Computed values

Within HSE06@PBE, Ga6P5As (P3m1) (-1% biaxial strain in the (0001) plane) is found to have a theoretical minimum direct band gap of 1.827 eV.
Within HSE06@PBE, TlInZr₂O₆ (Amm2) is found to have a theoretical minimum direct band gap of 4.256 eV.
When unstrained TiO2 (anatase, I41/amd) is measured, the smallest direct gap is 3.5 eV. TiO₂ (P3₁21) (uniaxially strained by +1.6% along [1-100], zero transverse strain) was studied in HSEsol, where its theoretical minimum direct band gap equals 4.945 eV.
In experiments on unstrained BaSnP2O8 (C2/m), the optical gap is 3.65 eV (UV absorption edge, UV-Vis absorption). BaSnP₂O₈ (C2/m) (-1.5% uniaxial strain parallel to [010]) was studied in vdW-DF-C09, where its theoretical minimum direct band gap equals 3.534 eV.
Within r²SCAN, PbAl₂HfO₆ (I-42m) is found to have a theoretical minimum direct band gap of 3.660 eV.
Ga₄AsP₃ (P-43m) (+2.4% uniaxial strain parallel to [110]) was studied in HSE06@PBE, where its theoretical minimum direct band gap equals 1.737 eV.
Within GW (G₀W₀@PBE), BaSrZr₂O₆ (P4/mmm) is found to have a theoretical minimum direct band gap of 5.022 eV.
Within PBE+D3(BJ), CdMgTe₂ (P3m1) ((0001) biaxial strain, ε = +0.8%) is found to have a theoretical minimum direct band gap of 1.392 eV.